- MgBeSn2P4 in I-4, at 600 K: r2SCAN frequency below which heat is carried in 100 nm grains (50%) 66 cm-1, frequency below which heat is carried in 100 nm grains (90%) 152 cm-1